Simulation summary

r2SCAN gives a-HfSiO4 with a Pt3Os metal gate (remark: a learned potential made the glass; this method failed a lab check: effective work function on HfO₂) an effective gate work function φ_m,eff of 5.16 eV. r2SCAN gives a-Al2O3 with a BaMn metal gate (remark: a learned potential made the glass; this method failed a lab check: effective work function on HfO₂) an effective gate work function φ_m,eff of 3.31 eV. r2SCAN gives a-Al2O3 with an AlV metal gate (remark: a learned potential made the glass; this method failed a lab check: effective work function on HfO₂) an effective gate work function φ_m,eff of 3.73 eV. r2SCAN predicts that a-SiO2 with a Zr3Co metal gate (remark: a learned potential made the glass) has an effective gate work function φ_m,eff of 3.59 eV, a work function of the separated electrode of 3.24 eV and a rigid work of separation of 2.81 J/m^2. r2SCAN gives a-Al2O3 with a RuZr metal gate (remark: a learned potential made the glass; this method failed a lab check: effective work function on HfO₂) an effective gate work function φ_m,eff of 3.67 eV. r2SCAN gives Pd3Ni on amorphous ZrO2 (remark: a learned potential made the glass; this method failed a lab check: effective work function on HfO₂) an effective gate work function φ_m,eff of 4.84 eV. r2SCAN predicts that a-HfO2 with an AlAu metal gate (remark: a learned potential made the glass; this method failed a lab check: effective work function on HfO₂) has an effective gate work function φ_m,eff of 3.59 eV. r2SCAN predicts that a-Al2O3 with a RhTi metal gate (remark: a learned potential made the glass; this method failed a lab check: effective work function on HfO₂) has an effective gate work function φ_m,eff of 3.91 eV. r2SCAN gives a-Al2O3 with a BaSn metal gate (remark: a learned potential made the glass; this method failed a lab check: effective work function on HfO₂) an effective gate work function φ_m,eff of 3.30 eV. r2SCAN predicts that a-SiO2 with a Pb3In metal gate (remark: a learned potential made the glass) has an effective gate work function φ_m,eff of 3.94 eV, a work function of the separated electrode of 3.91 eV and a rigid work of separation of 0.061 J/m^2. r2SCAN predicts that a-SiO2 with a PtSb metal gate (remark: a learned potential made the glass) has an effective gate work function φ_m,eff of 4.43 eV, a work function of the separated electrode of 4.46 eV and a rigid work of separation of 0.032 J/m^2. r2SCAN predicts that a-Al2O3 with a HfPd metal gate (remark: a learned potential made the glass; this method failed a lab check: effective work function on HfO₂) has an effective gate work function φ_m,eff of 3.81 eV. r2SCAN gives HfY on amorphous Al2O3 (remark: a learned potential made the glass; this method failed a lab check: effective work function on HfO₂) an effective gate work function φ_m,eff of 3.42 eV. r2SCAN predicts that a-Al2O3 with a Bi metal gate (remark: a learned potential made the glass; this method failed a lab check: effective work function on HfO₂) has an effective gate work function φ_m,eff of 4.32 eV. r2SCAN predicts that GaTa on amorphous ZrO2 (remark: a learned potential made the glass; this method failed a lab check: effective work function on HfO₂) has an effective gate work function φ_m,eff of 4.05 eV. r2SCAN gives a-SiO2 with a Zn3Nb metal gate (remark: a learned potential made the glass) an effective gate work function φ_m,eff of 3.86 eV, a work function of the separated electrode of 4.19 eV and a rigid work of separation of 0.217 J/m^2.